Relaxed structures from a DFT study of interstitial H near the interface of Si3N4 on the polar faces of GaN

They can include metastable forms and reference structures, such as a clean host or a free molecule. Learned potentials proposed many of the starting structures, and made any amorphous part.

A periodic cell (Ga75H22N146Si50, net moment 1 μB), relaxed in r2SCAN:
293
Lattice="11.4786 0 0 -0.4415 11.4701 0 -0.2932 -0.2245 23.9293" pbc="T T T"
H 7.209 10.337 0.007
N 10.162 1.229 0.428
N 0.034 6.624 0.535
N 9.18 4.395 0.668
N 1.686 0.432 0.824
N 6.988 1.964 0.788
N 3.835 2.71 0.833
N 0.762 3.557 0.825
N 6.126 4.975 0.751
N 3.062 5.766 0.844
N 2.168 8.856 0.806
N 10.534 9.63 0.777
N 4.299 11.091 0.779
N 8.3 7.352 0.923
N 5.252 8.075 0.871
N 7.408 10.412 0.994
Ga 8.734 2.491 1.242
Ga 1.795 7.027 1.331
Ga 10.135 7.831 1.337
Ga 9.224 10.976 1.29
Ga 6.521 0.278 1.45
Ga 0.4 1.672 1.35
Ga 5.687 3.167 1.401
Ga 10.945 4.859 1.395
Ga 7.84 5.547 1.432
Ga 4.752 6.257 1.401
Ga 0.844 10.181 1.36
Ga 3.369 0.9 1.451
Ga 2.58 4.081 1.456
Ga 6.983 8.623 1.521
Ga 3.912 9.338 1.483
N 0.354 1.731 3.331
N 8.792 2.499 3.263
N 10.964 4.806 3.314
N 1.714 7.092 3.321
N 10.101 7.837 3.33
N 0.821 10.123 3.34
N 9.209 10.944 3.275
N 6.528 0.197 3.401
N 3.469 0.945 3.402
N 5.648 3.253 3.362
N 2.568 4 3.4
N 7.863 5.526 3.352
N 4.817 6.315 3.373
N 6.98 8.623 3.429
N 3.902 9.366 3.403
Ga -0.01 6.556 3.933
Ga 8.289 7.315 3.933
Ga 10.533 9.682 3.917
Ga 1.682 0.447 3.988
Ga 10.088 1.238 3.988
Ga 7.01 1.995 3.959
Ga 3.898 2.73 4.025
Ga 0.806 3.494 3.993
Ga 9.207 4.258 3.971
Ga 6.093 5.019 4.012
Ga 3.032 5.801 3.975
Ga 5.216 8.084 4.048
Ga 2.12 8.862 4.013
Ga 7.452 10.429 3.998
Ga 4.34 11.157 4.054
N 7.008 1.987 5.932
N 9.217 4.272 5.927
N 3.025 5.805 5.943
N -0.028 6.536 5.908
N 8.286 7.321 5.901
N 10.528 9.64 5.921
N 1.685 0.445 5.966
N 10.095 1.212 5.959
N 3.9 2.741 5.977
N 0.813 3.499 5.953
N 6.111 5.027 5.957
N 5.223 8.098 5.985
N 2.125 8.877 5.968
N 7.459 10.413 5.956
N 4.344 11.16 5.999
Ga 10.084 7.803 6.101
Ga 6.56 0.211 6.602
Ga 3.446 0.965 6.624
Ga 0.381 1.724 6.632
Ga 8.764 2.487 6.587
Ga 5.67 3.24 6.594
Ga 2.579 4.023 6.601
Ga 10.98 4.764 6.591
Ga 7.876 5.53 6.562
Ga 4.787 6.301 6.598
Ga 1.729 7.089 6.592
Ga 6.991 8.638 6.574
Ga 3.893 9.375 6.614
Ga 0.812 10.147 6.642
Ga 9.213 10.909 6.627
H 10.271 8.422 7.878
N 8.762 2.517 8.542
N 5.673 3.251 8.546
N 10.997 4.814 8.544
N 7.891 5.589 8.499
N 4.795 6.302 8.547
N 1.726 7.105 8.534
N 6.999 8.645 8.518
N 6.557 0.203 8.566
N 3.456 0.981 8.582
N 0.394 1.741 8.61
N 2.582 4.031 8.563
N 3.891 9.369 8.556
N 0.813 10.166 8.623
N 9.231 10.92 8.595
N 10.132 7.979 8.786
Ga 9.21 4.318 9.137
Ga 8.3 7.371 9.146
Ga 5.232 8.096 9.147
Ga 10.086 1.255 9.21
Ga 6.997 1.991 9.195
Ga 3.906 2.765 9.223
Ga 6.133 5.029 9.162
Ga 3.025 5.809 9.204
Ga -0.01 6.595 9.171
Ga 2.139 8.876 9.244
Ga 7.453 10.414 9.208
Ga 4.326 11.153 9.182
Ga 1.727 0.47 9.303
Ga 0.84 3.526 9.252
Ga 10.582 9.821 9.467
N 9.204 4.356 11.06
N 6.151 4.999 11.111
N -0.05 6.644 11.081
N 8.352 7.389 11.054
N 5.255 8.06 11.083
N 4.284 11.104 11.12
N 10.067 1.256 11.152
N 6.999 1.971 11.163
N 3.906 2.773 11.18
N 0.834 3.539 11.249
N 3.012 5.815 11.15
N 2.15 8.846 11.201
N 7.444 10.405 11.175
N 1.736 0.446 11.295
N 10.568 9.786 11.431
Ga 6.484 0.164 11.721
Ga 8.777 2.58 11.707
Ga 10.966 4.875 11.672
Ga 7.876 5.634 11.731
Ga 4.805 6.263 11.711
Ga 7.004 8.601 11.722
Ga 5.679 3.233 11.784
Ga 1.686 7.061 11.837
Ga 10.1 7.913 11.759
Ga 3.942 9.293 11.765
Ga 3.512 0.985 11.87
Ga 0.356 1.725 11.869
Ga 2.609 4.065 11.931
Ga 9.117 11.035 11.94
Ga 0.96 10.127 12.069
H 0.2 1.536 13.405
N 6.105 -0.02 13.549
H 3.85 1.156 13.466
N 8.943 2.956 13.562
N 10.796 5.201 13.602
N 8.083 5.778 13.646
N 5.015 6.104 13.606
N 10.002 7.817 13.649
N 6.988 8.282 13.607
N 2.953 4.276 13.805
N 1.407 7.13 13.756
N 4.067 8.679 13.757
N 5.582 3.143 13.865
N 9.023 0 13.959
H -0.013 4.533 14.019
N 1.591 9.818 13.986
H 6.552 3.384 14.1
Si 9.151 4.575 14.096
H 4.271 9.616 14.14
Si 8.404 7.419 14.164
Si 5.501 7.608 14.205
Si -0.212 6.835 14.281
Si 4.561 4.648 14.358
H 0.446 2.656 14.457
Si 2.395 8.332 14.5
H 9.321 10.973 14.51
Si 5.562 1.317 14.556
Si 6.952 11.178 14.633
Si 8.82 1.722 14.727
N 0.553 3.394 15.16
N 7.235 1.376 15.278
Si 2.177 3.899 15.272
Si 0.899 10.594 15.27
N 1.517 0.802 15.509
N 10.672 10.635 15.685
N 3.37 2.728 15.847
N 9.204 4.325 15.762
N 4.646 0.439 15.905
N 10.091 1.832 15.918
N 5.697 7.641 15.916
N 8.472 7.857 15.868
N 6.587 10.168 15.934
N -0.383 6.784 16.027
N 4.713 4.825 16.09
Si 10.615 3.454 16.181
N 2.807 8.033 16.185
Si -0.107 0.799 16.285
Si 3.018 1.167 16.282
H 9.047 5.112 16.376
N 1.956 5.248 16.403
Si 7.04 8.583 16.449
Si 9.809 7.58 16.907
Si 4.38 7.919 16.913
N 1.292 10.025 16.91
Si 5.268 10.856 16.924
Si 4.542 3.331 16.98
H 6.417 2.042 17.055
Si 3.453 5.385 17.206
Si 0.505 5.744 17.161
Si -0.362 10.192 17.308
N 4.252 9.567 17.542
N 11.078 4.202 17.62
Si 2.514 9.16 17.613
N 5.696 2.345 17.716
H 6.814 6.038 17.837
N 2.59 1.343 17.928
N 10.307 8.909 17.949
N -0.146 0.311 18.007
N 9.4 6.427 18.094
N 4.07 6.686 18.108
N 6.858 0.11 18.176
N 3.5 3.991 18.198
N 7.089 8.758 18.16
H 2.048 0.601 18.344
H 8.742 2.131 18.649
N 0.609 6.738 18.596
Si 7.928 5.983 18.796
Si 2.672 2.722 18.934
Si 7.374 10.351 18.885
N 9.64 2.197 19.122
Si 10.062 3.877 19.055
Si 5.916 1.263 19.15
N 8.355 4.416 19.334
N 2.111 8.839 19.344
Si 10.361 0.677 19.421
Si 10.569 6.503 19.378
N 8.98 10.663 19.508
Si 6.503 8.115 19.724
Si 10.112 9.288 19.652
Si 4.28 6.265 19.83
Si 1.609 7.257 19.947
N 4.979 -0.077 19.951
N 1.297 3.018 19.96
N 3.812 2.289 20.118
N 10.928 4.968 20.08
N 5.43 4.89 20.165
N 2.569 5.848 20.275
N 7.499 6.85 20.25
N 9.901 7.762 20.323
N 4.897 7.913 20.279
N 6.641 9.744 20.321
N 6.4 2.462 20.366
Si 7.114 4.026 20.432
N 2.144 0.308 20.506
Si 1.127 4.643 20.611
N -0.026 9.879 20.607
Si 1.719 10.054 20.589
Si 3.777 0.73 20.794
Si 4.895 3.356 20.751
Si 4.782 9.727 20.806
Si 1.132 1.588 21.048
N 10.991 0.927 21.129
H -0.384 10.696 21.119
Si 8.694 7.362 21.472
H 0.169 8.225 21.524
N 0.708 7.359 21.562
N 3.139 9.867 21.681
Si 7.263 10.086 21.919
N 8.364 0.278 22.139
N 7.362 4.293 22.167
N 0.776 4.821 22.32
N 8.206 8.736 22.324
N 4.513 3.629 22.407
N 9.546 6.017 22.36
N 5.531 10.14 22.407
H 7.563 0.82 22.486
N 4.079 0.932 22.47
Si 9.806 1.251 22.491
N 1.677 2.292 22.529
N 10.122 3.027 22.507
H 5.495 6.114 22.554
Si -0.163 6.229 22.642
Si 8.969 4.385 22.824
Si 5.783 4.715 22.932
Si 3.427 2.398 23.041
Si 0.381 3.341 23.034
Si 4.051 10.822 22.959
H 1.942 8.637 23.713
H 10.166 9.38 23.684
H 7.964 7.285 23.84
H 4.984 7.903 23.78

A periodic cell (Ga75H22N146Si50, net moment 1 μB), relaxed in r2SCAN:
293
Lattice="11.4786 0 0 -0.4415 11.4701 0 -0.2932 -0.2245 23.9293" pbc="T T T"
H 7.245 10.319 0.014
N 10.16 1.225 0.441
N 0.031 6.621 0.538
N 9.18 4.393 0.675
N 1.685 0.422 0.835
N 6.991 1.957 0.792
N 3.837 2.705 0.836
N 0.763 3.555 0.829
N 6.127 4.972 0.756
N 3.058 5.766 0.847
N 2.165 8.853 0.82
N 10.537 9.628 0.777
N 4.301 11.086 0.781
N 8.298 7.347 0.917
N 5.255 8.073 0.88
N 7.417 10.404 1.004
Ga 8.736 2.488 1.247
Ga 1.789 7.023 1.346
Ga 10.131 7.832 1.336
Ga 9.233 10.965 1.315
Ga 6.527 0.268 1.449
Ga 0.403 1.669 1.355
Ga 5.69 3.162 1.402
Ga 10.947 4.86 1.403
Ga 7.841 5.548 1.442
Ga 4.749 6.255 1.404
Ga 0.839 10.174 1.383
Ga 3.37 0.893 1.454
Ga 2.583 4.079 1.458
Ga 6.989 8.613 1.536
Ga 3.912 9.333 1.489
N 0.356 1.725 3.332
N 8.795 2.487 3.266
N 10.965 4.806 3.317
N 1.703 7.084 3.329
N 10.101 7.829 3.3
N 9.221 10.924 3.296
N 6.532 0.185 3.402
N 3.47 0.935 3.404
N 5.65 3.244 3.361
N 2.569 3.994 3.399
N 7.867 5.524 3.356
N 4.813 6.309 3.374
N 6.989 8.611 3.439
N 3.902 9.357 3.409
N 0.809 10.111 3.358
Ga 1.679 0.436 3.991
Ga 10.093 1.223 3.993
Ga 7.01 1.984 3.958
Ga 3.897 2.723 4.022
Ga 0.804 3.492 3.989
Ga 9.208 4.253 3.968
Ga 6.094 5.015 4.007
Ga 3.024 5.798 3.975
Ga -0.038 6.572 3.967
Ga 8.324 7.315 3.967
Ga 2.116 8.853 4.021
Ga 10.527 9.631 3.973
Ga 7.457 10.416 4.005
Ga 5.223 8.076 4.05
Ga 4.343 11.147 4.057
N 7.006 1.972 5.929
N 0.816 3.485 5.943
N 9.213 4.259 5.92
N 6.099 5.013 5.946
N 3.021 5.796 5.941
N -0.038 6.529 5.897
N 8.294 7.309 5.892
N 10.521 9.603 5.949
N 1.684 0.436 5.964
N 10.099 1.204 5.958
N 3.897 2.729 5.972
N 5.219 8.09 5.986
N 2.119 8.869 5.974
N 7.465 10.402 5.961
N 4.346 11.148 6.001
Ga 10.08 7.782 6.449
Ga 7.867 5.527 6.544
Ga 6.566 0.193 6.605
Ga 3.446 0.953 6.619
Ga 0.385 1.715 6.629
Ga 8.763 2.477 6.58
Ga 5.668 3.227 6.586
Ga 2.577 4.014 6.595
Ga 10.984 4.758 6.574
Ga 4.782 6.291 6.592
Ga 1.707 7.074 6.579
Ga 7.003 8.613 6.563
Ga 3.886 9.362 6.616
Ga 0.794 10.137 6.644
Ga 9.228 10.892 6.631
N 10.001 7.464 8.324
N 8.747 2.508 8.531
N 5.662 3.221 8.537
N 11.005 4.713 8.529
N 7.827 5.507 8.482
N 4.786 6.292 8.541
N 1.707 7.093 8.527
N 7.006 8.628 8.512
N 6.563 0.18 8.568
N 3.477 0.981 8.575
N 0.405 1.718 8.608
N 2.584 4.024 8.557
N 3.883 9.355 8.558
N 0.847 10.2 8.619
N 9.227 10.965 8.592
H 10.221 8.389 8.756
Ga 9.197 4.3 9.118
Ga -0.024 6.496 9.125
Ga 8.255 7.276 9.108
Ga 5.233 8.089 9.136
Ga 10.081 1.283 9.208
Ga 6.992 1.973 9.188
Ga 3.907 2.76 9.217
Ga 0.851 3.493 9.248
Ga 6.102 4.995 9.156
Ga 3.015 5.81 9.195
Ga 2.117 8.868 9.244
Ga 7.477 10.396 9.21
Ga 4.332 11.138 9.178
Ga 1.76 0.483 9.302
Ga 10.624 9.975 9.553
N 9.201 4.367 11.045
N -0.058 6.664 11.038
N 8.36 7.403 11.015
N 6.147 5.005 11.107
N 3.007 5.827 11.142
N 5.258 8.065 11.073
N 4.289 11.11 11.117
N 10.067 1.282 11.151
N 6.998 1.978 11.158
N 3.909 2.787 11.175
N 0.835 3.551 11.245
N 2.145 8.867 11.202
N 7.457 10.418 11.18
N 1.752 0.471 11.293
N 10.592 9.884 11.543
Ga 6.489 0.169 11.719
Ga 8.773 2.598 11.702
Ga 10.962 4.894 11.653
Ga 7.881 5.649 11.715
Ga 4.803 6.27 11.704
Ga 10.111 7.971 11.702
Ga 7.013 8.608 11.702
Ga 5.681 3.242 11.782
Ga 1.675 7.078 11.814
Ga 3.943 9.295 11.754
Ga 3.524 0.999 11.866
Ga 0.36 1.738 11.868
Ga 2.608 4.077 11.926
Ga 9.112 11.077 11.984
Ga 0.982 10.161 12.11
H 0.207 1.542 13.403
N 6.109 0 13.548
H 3.847 1.165 13.461
N 8.939 2.967 13.558
N 10.799 5.212 13.584
N 8.084 5.789 13.631
N 5.015 6.112 13.6
N 10.002 7.823 13.61
N 6.992 8.289 13.588
N 1.406 7.148 13.739
N 4.073 8.686 13.748
N 2.955 4.284 13.8
N 5.583 3.153 13.861
N 9.02 0.022 13.972
H -0.01 4.545 14
N 1.617 9.836 14.002
H 6.553 3.395 14.095
Si 9.153 4.589 14.083
Si 8.411 7.432 14.142
H 4.276 9.623 14.13
Si 5.507 7.616 14.194
Si -0.215 6.851 14.259
Si 4.562 4.658 14.354
H 0.446 2.666 14.451
Si 2.403 8.338 14.493
H 9.321 10.993 14.517
Si 5.564 1.333 14.558
Si 6.949 11.197 14.637
Si 8.816 1.742 14.732
N 0.553 3.405 15.152
N 7.232 1.393 15.286
Si 2.178 3.908 15.266
Si 0.904 10.603 15.278
N 1.516 0.812 15.514
N 9.209 4.34 15.749
N 10.674 10.644 15.687
N 3.37 2.736 15.844
N 4.646 0.448 15.904
N 10.091 1.845 15.919
N 5.701 7.65 15.906
N 8.477 7.87 15.851
N 6.587 10.177 15.931
N -0.382 6.796 16.012
N 4.713 4.832 16.087
Si 10.618 3.467 16.174
N 2.811 8.037 16.179
Si -0.109 0.808 16.288
Si 3.019 1.176 16.283
H 9.05 5.126 16.366
N 1.957 5.257 16.397
Si 7.044 8.591 16.44
Si 9.809 7.589 16.896
Si 4.385 7.924 16.907
N 1.293 10.03 16.915
Si 5.267 10.863 16.922
Si 4.541 3.338 16.979
H 6.416 2.05 17.057
Si 3.451 5.392 17.203
Si 0.504 5.756 17.151
Si -0.362 10.2 17.311
N 4.253 9.572 17.539
N 11.078 4.211 17.614
Si 2.516 9.162 17.611
N 5.694 2.353 17.718
H 6.814 6.041 17.832
N 2.593 1.35 17.93
N 10.305 8.915 17.946
N -0.146 0.319 18.01
N 9.4 6.434 18.084
N 4.072 6.692 18.104
N 6.856 0.116 18.174
N 3.498 3.998 18.196
N 7.091 8.763 18.153
H 2.048 0.608 18.342
N 0.608 6.746 18.589
H 8.738 2.138 18.665
Si 7.929 5.987 18.79
Si 2.673 2.728 18.936
Si 7.374 10.356 18.882
Si 5.915 1.269 19.15
N 9.643 2.203 19.125
Si 10.064 3.883 19.051
N 8.356 4.422 19.331
N 2.113 8.841 19.343
Si 10.361 0.682 19.424
Si 10.569 6.508 19.37
N 8.98 10.667 19.508
Si 6.505 8.119 19.719
Si 10.111 9.291 19.65
Si 4.28 6.27 19.827
Si 1.608 7.261 19.945
N 4.979 -0.073 19.951
N 1.297 3.02 19.962
N 3.812 2.294 20.121
N 10.93 4.974 20.075
N 5.429 4.894 20.167
N 7.5 6.853 20.245
N 2.568 5.852 20.272
N 9.901 7.764 20.32
N 4.898 7.917 20.276
N 6.641 9.748 20.318
N 6.402 2.468 20.366
Si 7.116 4.033 20.432
N 2.144 0.31 20.507
Si 1.125 4.646 20.611
N -0.026 9.881 20.603
Si 1.72 10.056 20.588
Si 3.777 0.734 20.795
Si 4.897 3.36 20.754
Si 4.782 9.73 20.805
N 10.991 0.927 21.136
Si 1.132 1.589 21.051
H -0.384 10.697 21.116
Si 8.695 7.363 21.469
H 0.166 8.225 21.525
N 0.706 7.36 21.564
N 3.139 9.868 21.68
Si 7.262 10.086 21.917
N 8.364 0.278 22.145
N 7.363 4.295 22.169
N 0.774 4.82 22.32
N 8.206 8.738 22.32
N 4.516 3.629 22.411
N 9.546 6.017 22.36
N 5.532 10.14 22.406
H 7.564 0.817 22.5
N 4.08 0.931 22.471
Si 9.804 1.25 22.499
N 1.678 2.292 22.534
N 10.122 3.025 22.514
H 5.495 6.114 22.561
Si -0.163 6.228 22.646
Si 8.969 4.386 22.83
Si 5.785 4.716 22.937
Si 3.428 2.397 23.044
Si 0.382 3.342 23.038
Si 4.052 10.82 22.96
H 1.932 8.636 23.727
H 10.173 9.392 23.685
H 7.953 7.276 23.835
H 4.991 7.903 23.789

A periodic cell (Ga75H22N146Si50, charge -1), relaxed in r2SCAN:
293
Lattice="11.4786 0 0 -0.4415 11.4701 0 -0.2932 -0.2245 23.9293" pbc="T T T"
H 7.212 10.284 0.013
N 10.161 1.228 0.427
N 0.037 6.622 0.539
N 9.184 4.407 0.679
N 1.693 0.428 0.811
N 6.986 1.959 0.775
N 3.838 2.717 0.833
N 0.764 3.564 0.829
N 6.131 4.978 0.764
N 2.173 8.849 0.821
N 10.54 9.626 0.759
N 4.307 11.084 0.777
N 3.056 5.773 0.864
N 8.295 7.354 0.916
N 5.264 8.076 0.902
N 7.412 10.397 0.996
Ga 8.728 2.501 1.243
Ga 0.409 1.672 1.347
Ga 10.131 7.83 1.332
Ga 9.231 10.963 1.298
Ga 3.377 0.899 1.443
Ga 5.692 3.166 1.411
Ga 10.952 4.865 1.426
Ga 4.749 6.259 1.426
Ga 1.785 7.028 1.377
Ga 0.845 10.178 1.367
Ga 6.535 0.271 1.454
Ga 2.581 4.084 1.474
Ga 7.845 5.56 1.462
Ga 3.914 9.335 1.502
Ga 6.998 8.615 1.571
N 8.785 2.516 3.239
N 0.36 1.734 3.308
N 10.972 4.819 3.341
N 10.104 7.822 3.28
N 0.819 10.12 3.329
N 9.224 10.933 3.264
N 6.547 0.194 3.402
N 3.498 0.95 3.376
N 5.656 3.262 3.364
N 2.566 3.999 3.413
N 7.872 5.549 3.377
N 4.812 6.317 3.391
N 1.693 7.092 3.356
N 3.907 9.364 3.417
N 7.005 8.617 3.47
Ga 10.532 9.628 3.941
Ga 1.701 0.448 3.959
Ga 10.084 1.242 3.956
Ga 7.014 1.997 3.964
Ga 3.903 2.732 4.029
Ga 0.801 3.484 4.022
Ga 9.21 4.266 3.983
Ga 6.101 5.03 4.025
Ga 3.019 5.805 3.998
Ga -0.052 6.592 4.018
Ga 8.354 7.334 4.019
Ga 2.11 8.872 4.045
Ga 7.48 10.432 4.03
Ga 5.229 8.087 4.069
Ga 4.354 11.158 4.059
N 1.775 0.474 5.884
N 10.037 1.275 5.875
N 6.993 1.994 5.931
N 9.208 4.288 5.932
N 10.514 9.565 5.857
N 3.91 2.756 5.977
N 0.8 3.461 5.972
N 6.111 5.036 5.965
N 3.014 5.804 5.958
N -0.062 6.553 5.963
N 8.331 7.335 5.956
N 5.226 8.102 6
N 2.104 8.899 5.989
N 7.501 10.424 5.977
N 4.372 11.156 6
Ga 6.591 0.2 6.6
Ga 3.472 0.968 6.605
Ga 8.753 2.502 6.569
Ga 5.671 3.249 6.595
Ga 2.558 4.009 6.602
Ga 10.989 4.758 6.592
Ga 7.88 5.556 6.566
Ga 4.779 6.304 6.601
Ga 1.705 7.102 6.596
Ga 10.102 7.853 6.582
Ga 7.016 8.643 6.577
Ga 3.876 9.377 6.614
Ga 0.726 10.233 6.65
Ga 9.338 10.94 6.639
Ga 0.356 1.605 6.652
H -0.066 -0.052 7.28
N 8.764 2.493 8.534
N 7.883 5.564 8.506
N 1.723 7.081 8.543
N 10.112 7.908 8.543
N 6.994 8.619 8.525
N 6.54 0.194 8.568
N 3.443 0.966 8.573
N 5.67 3.236 8.55
N 2.584 4.021 8.565
N 10.994 4.798 8.55
N 4.792 6.286 8.551
N 3.901 9.352 8.559
N 9.168 10.894 8.631
N 0.403 1.769 8.661
N 0.854 10.118 8.655
Ga 9.21 4.295 9.125
Ga -0.053 6.608 9.135
Ga 8.342 7.358 9.118
Ga 5.239 8.079 9.139
Ga 10.097 1.218 9.199
Ga 7 1.974 9.184
Ga 3.896 2.746 9.213
Ga 6.132 5.017 9.156
Ga 3.018 5.797 9.197
Ga 2.151 8.844 9.241
Ga 7.423 10.389 9.203
Ga 4.312 11.142 9.171
Ga 1.701 0.441 9.291
Ga 0.84 3.532 9.259
Ga 10.55 9.691 9.28
N 8.35 7.378 11.039
N 10.065 1.245 11.15
N 9.2 4.339 11.055
N 6.146 4.987 11.111
N 3.01 5.8 11.149
N -0.056 6.639 11.062
N 5.25 8.044 11.082
N 4.277 11.094 11.117
N 6.995 1.958 11.161
N 3.899 2.758 11.177
N 2.158 8.823 11.205
N 7.42 10.387 11.178
N 1.728 0.434 11.296
N 0.832 3.541 11.265
N 10.559 9.744 11.333
Ga 6.477 0.152 11.717
Ga 8.776 2.563 11.701
Ga 10.961 4.873 11.655
Ga 7.876 5.623 11.712
Ga 4.8 6.251 11.704
Ga 10.096 7.902 11.734
Ga 7 8.582 11.709
Ga 5.673 3.22 11.771
Ga 1.68 7.046 11.822
Ga 3.94 9.281 11.757
Ga 3.501 0.968 11.862
Ga 0.352 1.719 11.859
Ga 2.606 4.055 11.928
Ga 9.127 10.997 11.857
Ga 0.933 10.102 12.007
H 0.199 1.536 13.4
N 6.096 -0.031 13.547
H 3.851 1.148 13.461
N 8.939 2.949 13.557
N 10.791 5.199 13.592
N 8.082 5.773 13.635
N 5.013 6.097 13.605
N 9.999 7.816 13.636
N 6.985 8.275 13.602
N 1.404 7.117 13.75
N 2.953 4.268 13.805
N 4.063 8.672 13.755
N 9.016 -0.008 13.943
N 5.579 3.135 13.861
H -0.015 4.533 14.001
N 1.574 9.807 13.97
H 6.551 3.373 14.091
Si 9.148 4.569 14.084
H 4.269 9.61 14.134
Si 8.403 7.414 14.15
Si 5.497 7.602 14.198
Si -0.217 6.832 14.268
H 0.442 2.656 14.448
Si 4.561 4.641 14.354
Si 5.56 1.309 14.547
Si 2.386 8.328 14.485
H 9.315 10.962 14.483
Si 6.951 11.169 14.62
Si 8.82 1.707 14.712
N 0.55 3.389 15.157
N 7.233 1.367 15.269
Si 2.174 3.895 15.268
Si 0.895 10.588 15.257
N 1.516 0.797 15.507
N 10.67 10.633 15.682
N 9.201 4.325 15.753
N 4.644 0.437 15.905
N 10.086 1.829 15.913
N 3.365 2.724 15.85
N 5.695 7.636 15.912
N 8.471 7.852 15.86
N 6.586 10.164 15.93
N -0.385 6.783 16.02
N 4.712 4.819 16.088
Si 10.61 3.451 16.173
N 2.804 8.032 16.178
Si -0.11 0.797 16.278
Si 3.016 1.162 16.282
H 9.051 5.118 16.362
N 1.954 5.243 16.401
Si 7.039 8.579 16.442
Si 9.807 7.579 16.9
Si 4.377 7.916 16.905
N 1.291 10.024 16.903
Si 5.268 10.853 16.918
H 6.413 2.037 17.049
Si 4.539 3.327 16.977
Si 3.451 5.381 17.202
Si 0.502 5.743 17.154
Si -0.362 10.192 17.303
N 4.25 9.565 17.538
N 11.072 4.2 17.614
Si 2.512 9.157 17.605
N 5.696 2.344 17.714
H 6.814 6.038 17.838
N 2.589 1.341 17.93
N 10.307 8.909 17.944
N -0.147 0.31 18.004
N 9.399 6.428 18.091
N 4.067 6.685 18.103
N 6.857 0.11 18.172
N 3.5 3.989 18.198
N 7.09 8.757 18.155
H 2.042 0.602 18.344
H 8.747 2.129 18.64
N 0.608 6.737 18.591
Si 7.929 5.983 18.796
Si 2.672 2.721 18.936
Si 7.374 10.351 18.88
Si 5.918 1.265 19.148
N 9.641 2.196 19.121
Si 10.062 3.877 19.052
N 8.356 4.417 19.335
N 2.109 8.839 19.339
Si 10.363 0.678 19.421
Si 10.57 6.503 19.375
N 8.981 10.663 19.505
Si 10.113 9.288 19.647
Si 6.506 8.117 19.722
Si 4.281 6.267 19.826
N 4.979 -0.072 19.949
Si 1.608 7.258 19.945
N 1.296 3.018 19.96
N 3.811 2.293 20.123
N 10.929 4.967 20.075
N 5.431 4.893 20.163
N 7.502 6.852 20.249
N 2.569 5.85 20.272
N 9.904 7.763 20.319
N 4.898 7.914 20.273
N 6.641 9.747 20.317
N 6.401 2.466 20.364
Si 7.117 4.029 20.438
N 2.144 0.311 20.508
Si 1.125 4.643 20.612
N -0.026 9.882 20.6
Si 1.721 10.056 20.586
Si 3.778 0.732 20.798
Si 4.897 3.36 20.754
Si 4.784 9.731 20.804
N 10.99 0.929 21.133
Si 1.131 1.591 21.053
H -0.384 10.698 21.114
Si 8.699 7.365 21.473
H 0.17 8.225 21.524
N 0.709 7.36 21.563
N 3.142 9.871 21.675
Si 7.264 10.092 21.916
N 8.362 0.284 22.139
N 7.366 4.296 22.173
N 0.778 4.824 22.318
N 8.21 8.744 22.313
N 4.519 3.633 22.41
N 9.551 6.022 22.36
N 5.532 10.142 22.401
H 7.566 0.816 22.512
N 4.08 0.934 22.472
Si 9.803 1.255 22.502
N 1.678 2.298 22.531
N 10.123 3.032 22.512
H 5.5 6.114 22.561
Si -0.156 6.231 22.655
Si 8.972 4.393 22.838
Si 5.788 4.717 22.948
Si 3.43 2.403 23.046
Si 0.383 3.348 23.042
Si 4.055 10.822 22.963
H 1.948 8.612 23.729
H 10.174 9.384 23.668
H 7.933 7.284 23.837
H 5.009 7.905 23.811
